Simulation summary

- SrCaP (R3m, No. 160): GGA-PBEsol total magnetic moment per atom 0.0 Bohr magnetons per atom
- Ca₃Cu₂(CN₂)N₂ (P4̄m2, No. 115): r²SCAN calculated VBM–CBM gap 0.3 eV
- SrCd₂BrCl₅ (P3m1, No. 156): HSE calculated direct band gap 4.42 eV
- Bi₂AuGeTe₅ (P2/m, No. 10): r²SCAN+rVV10 mean atomic volume 32 Å³ per atom